Task: estimate the MACE-MPA-0 (machine-learned potential) result for BaSrHf2O6 [Amm2].
Answer: bulk modulus B0 147 GPa

Task: estimate the PET-OMAD-S (machine-learned potential) result for AgCu6 [C2/m].
Answer: bulk modulus B0 147 GPa

Task: estimate the PBEsol result for Ca3NP [Pm-3m].
Answer: bulk modulus B0 68 GPa

Q: What does PBEsol give for disodium selenide [I4/mmm]?
A: The bulk modulus B0 is 25 GPa.

Q: What does PET-OMat-S (machine-learned potential) give for Ru2CoPtAl4 [P4/mmm]?
A: The bulk modulus B0 is 185 GPa.

Task: estimate the PBEsol result for HfZrZn [I4mm].
Answer: bulk modulus B0 113 GPa

Q: What does SevenNet-l3i5+D3(BJ) (machine-learned potential) give for ScAlIn2O6 [R3]?
A: The bulk modulus B0 is 177 GPa.

Q: What does optB88-vdW give for Zn3CdO4 [Pm-3m]?
A: The bulk modulus B0 is 169 GPa.